Simulation summary

| crystal | space group | system | theory | remark | result | measured |
|---|---|---|---|---|---|---|
| GaBa | R-3m, rhombohedral | - | optB86b-vdW | - | cell volume per atom 37.9 Å^3/atom | - |
| LaMn6Ge6 | Cmmm | - | r2SCAN meta-GGA | - | crystal density 6.95 g/cm³; decomposition energy ΔEd (compound minus competing phases) 102 meV atom⁻¹; cohesive energy of the solid 3.83 eV per atom; Fermi-level density of states 0.35 per eV per atom | - |
| IrP3O9 | P-1 | - | HSE06 hybrid DFT | - | κph(300 K) along a from HSE06 Boltzmann transport calculations 6.40 W/(m K); κph,b (300 K, HSE06 BTE) 4.82 W/(m K); lattice part of the thermal conductivity parallel to c at 300 K (Boltzmann transport theory, HSE06 hybrid DFT) 5.91 W/(m K); κ-weighted median phonon MFP (HSE06, BTE, 300 K) 34.7 nm; direction-averaged LTC in the isotopically pure limit at 300 K (phonon BTE at the HSE06 level) 5.77 W/(m K); four-phonon scattering fraction for heat-carrying phonons at 300 K (BTE, HSE06) 31.7 % | - |
| Zn2Sn2SbP3 | C2 | - | Boltzmann equation in r2SCAN+rVV10 | - | off-diagonal fraction κOD/κL at 300 K (BTE, r2SCAN) 0.32 %; κL,max/κL,min at 300 K (r2SCAN, BTE) 1.15; worst-direction phonon thermal conductivity kph at 300 K (Boltzmann transport, r2SCAN) 17.34 W/(m K); r2SCAN Boltzmann-equation mean phonon linewidth relative to frequency at 300 K 0.52 %; mean phonon thermal conductivity κph at 300 K calculated using r2SCAN with van der Waals corrections 18.3 W/(m K) | - |
| Sc3S | Cmcm | - | r2SCAN meta-GGA | - | shear modulus G 50 GPa; modulus of elasticity in tension 122 GPa | - |
| wurtzite GaN | P6₃mc, hexagonal | - | DD-r2SCANH with spin-orbit coupling | - | difference between the lowest direct and fundamental band gaps (E_dir − Eg) in DD-r2SCANH 0.00 eV | - |
| white tin (Sn) | - | (001) surface plane | r2SCAN meta-GGA | - | work function Φ 4.18 eV | Sn (β, tetragonal, I41/amd): work function = 4.38 eV (photoelectric) |
| wurtzite-derived orthorhombic SnZnN₂ | Pna2₁, orthorhombic | - | Boltzmann equation in r2SCAN | - | lattice thermal conductivity (κxx + κyy + κzz)/3 at 300 K (r2SCAN, BTE) 45.38 W/(m K); worst-direction phonon thermal conductivity kph at 300 K (Boltzmann transport, r2SCAN) 44.19 W/(m K); κL,max/κL,min at 300 K (r2SCAN, BTE) 1.06; r2SCAN Boltzmann-equation mean phonon linewidth relative to frequency at 300 K 0.41 %; off-diagonal fraction κOD/κL at 300 K (BTE, r2SCAN) 0.49 % | - |
| Al₃Zr₃N | Fd-3m, cubic | (110) surface plane | r2SCAN meta-GGA | - | γ_surf 1.84 J/m² | - |
| BaSe₂S | P2₁, monoclinic | - | r2SCAN meta-GGA | - | cell volume per atom 27.5 Å^3/atom | - |
| ordered Cd₀.₂Zn₀.₈Se₀.₈S₀.₂ | Imm2, orthorhombic | - | Boltzmann equation in r2SCAN | - | off-diagonal fraction κOD/κL at 300 K (BTE, r2SCAN) 1.92 %; κL,max/κL,min at 300 K (r2SCAN, BTE) 1.34; worst-direction phonon thermal conductivity kph at 300 K (Boltzmann transport, r2SCAN) 8.23 W/(m K); r2SCAN Boltzmann-equation mean phonon linewidth relative to frequency at 300 K 1.17 %; average κL (r2SCAN, 300 K) 9.5 W/(m K) | - |
| Ag2MnGeSe4 | I-4 | - | r2SCAN meta-GGA | - | largest d33 over all crystal orientations 6.9 pC/N; largest e33 over all crystal orientations 0.24 C/m²; maximum effective transverse piezoelectric coefficient e31,f 0.32 C/m²; hydrostatic charge constant (dh) 0.0 pC/N; maximum shear-mode piezoelectric charge coefficient 17.0 pC/N | - |
| D023 ZrAl3 | I4/mmm | (116) surface | r2SCAN meta-GGA | - | work function Φ 4.16 eV | ZrAl3 (phase not stated): work function = 3.31 eV (1400 K, approximate) |
| RuCa₂O₄ | P2₁/c, monoclinic | u: 5.2, double counting: following, bands: r2scan, kelvin: 600 | r2SCAN+DMFT at 600 K with U = 5.2 eV, paramagnetic, with an assumed rate for phonons | - | DMFT resistivity in the paramagnetic state at 600 K 411 μΩ cm | - |
| CuLuO₂ | P6₃/mmc, hexagonal | - | r2SCAN meta-GGA | - | magnetization M 0.00 μB/atom | - |
| Ag₆BaO₄ | Pnna, orthorhombic | (010) surface plane | r2SCAN meta-GGA | - | γ_surf 0.74 J/m² | - |
| ordered AgTe₀.₅S₁.₅ | Cc, monoclinic | - | phonons at Γ and the response to a field (r2SCAN+rVV10) | - | εs (AMSET input) 13.8; effective polar optical phonon energy 19 meV | - |
| Li₂SiS₃ | Cmc2₁, orthorhombic | - | strained cells' stresses (r2SCAN+rVV10) | - | longitudinal elastic modulus (AMSET input) 66 GPa | - |
| Mn₂Ba₂Sb₂O | P6₃/mmc, hexagonal | - | HSE06 hybrid DFT | - | computed minimum direct band gap 1.61 eV | - |
| RuNi₃Si₂ | Pmc2₁, orthorhombic | - | r2SCAN meta-GGA | - | ΔEf -0.53 eV per atom | - |
| Au₄Ca₃ | R-3, rhombohedral | - | r2SCAN+rVV10 | - | crystal density 9.49 g/cm³; decomposition energy ΔEd (compound minus competing phases) 4 meV atom⁻¹; cohesive energy of the solid 3.91 eV per atom; Fermi-level density of states 0.38 per eV per atom | - |
| zinc-blende MgSe | - | - | r2SCAN+rVV10 | - | lattice thermal conductivity along the a axis at 300 K from the Boltzmann transport equation with r2SCAN 25.40 W/(m K); κph(300 K) parallel to b from the Peierls–Boltzmann equation at the r²SCAN level 25.40 W/(m K); κph ∥ c (300 K, BTE, r2SCAN) 25.40 W/(m K); Λ50 at 300 K (phonon BTE, r2SCAN) 84.0 nm; isotopically pure average lattice thermal conductivity at 300 K (r2SCAN, BTE) 27.94 W/(m K); fractional four-phonon contribution to the inverse lifetime of heat-carrying phonons at 300 K from Boltzmann transport theory at the r2SCAN level 16.3 % | - |
| Ti3Co4Ga | R-3m | - | r2SCAN meta-GGA | - | computed electronic band gap 0.00 eV | - |
| ZnLa₃Si₃ | Cmcm, orthorhombic | (021) surface plane | r2SCAN meta-GGA | - | γ_surf 0.88 J/m² | - |
| cubic VSrO₃ | - | - | r2SCAN meta-GGA | - | crystal density 5.47 g/cm³; decomposition energy ΔEd (compound minus competing phases) -15 meV atom⁻¹; cohesive energy of the solid 6.04 eV per atom; Fermi-level density of states 0.27 per eV per atom | - |
| Cu2HgSnTe4 | I-42m | - | GGA-PBEsol | - | magnetization M 0.00 μB/atom | - |
| GaMg₂SbO₆ | R3, rhombohedral | - | HSE06 hybrid DFT | - | cell volume per atom 10.5 Å^3/atom | - |
| VK₂Te₃O₁₂ | R-3m, rhombohedral | - | r2SCAN meta-GGA | the magnetic order is undecided | maximum on-site magnetic moment 0.74 Bohr magnetons; magnetisation μ0M 0.05 T | - |
| NaCl-type SrTe | - | - | HSE06 hybrid DFT | - | HSE06 Fermi surface complexity factor for electrons 4; minimum eigenvalue of the electron effective mass tensor at the HSE06 level 0.35 m_0; largest principal electron effective mass (HSE06) 0.35 m_0; HSE06 minimum direct CB1–CB2 splitting near the CBM 2.27 eV; assured Nv*K* for electrons (HSE06) 4; assured electron density-of-states effective mass (HSE06) 0.88 m_0 | - |
| olivine-type Mg₂SiS₄ | - | - | r2SCAN+rVV10 | - | crystal density 2.46 g/cm³; decomposition energy ΔEd (compound minus competing phases) -46 meV atom⁻¹; cohesive energy of the solid 4.30 eV per atom | - |
| ReCa₄N₄ | P-1, triclinic | - | GGA-PBEsol | - | bulk elastic modulus 100 GPa | - |
| GaHfScGe₃ | Amm2, orthorhombic | - | r2SCAN, for the best-conducting or the mean polarisation | above a zero of ε1 at 2.09 eV that is too damped to count | lowest plasmon energy (best-conducting or mean polarization) 17.15 eV | - |